crystal	space group	system	method	remark	result
otherwise H-covered Si(110)	-	band of the rock of SiH2 bonded to Cl and Si (mixed with the motion of the slab's own bonds; one mode per cell) at the reacting site before the step SiH2Cl* → SiH* + HCl(g) (at two bonded surface atoms (Si-SiH2Cl and Si-H)), 1.3 nm² cell	rev-vdW-DF2	-	harmonic vibrational wavenumber ν̃ 479 cm^-1
alpha-quartz SiO$_2$	-	V$_{Si}$-F$_{O}$ pair, charge 0, C1 symmetry, local vibrational mode: the highest of 2, mainly a stretch of O-O, in a phonon gap	HSE06 at r²SCAN's lattice	its lab check passed, but had no case like this	ω$_{harm}$ 1067 cm^-1
HfO$_2$	Pca2$_1$	H$_{i}$-Si$_{Hf}$ pair, charge -1, C1 symmetry, local vibrational mode: the 3rd highest of 6, a bend or wag of H across its bond to Si	PBEsol at r²SCAN's lattice	-	ω$_{harm}$ 901 cm^-1
β-phase Si$_3$N$_4$ (0001) surface with areal densities of 6.0 NH$_2$/nm² and 6.0 NH/nm²	-	band of the free N-H stretch of weakly hydrogen-bonded NH2 bonded to Hf and Si (one mode per cell) at the reacting site before the step N-HfCl3* + NH3 → N-HfCl2(NH2)* + HCl (earlier: HfCl4 binds at N-H and loses Cl as HCl), A$_{cell}$ = 1.5 nm²	r²SCAN+rVV10	such values missed their lab check in r2SCAN+rVV10	harmonic vibrational wavenumber ν̃ 3473 cm^-1; harmonic frequency of the deuterated isotopologue (D replacing H) 2543 cm^-1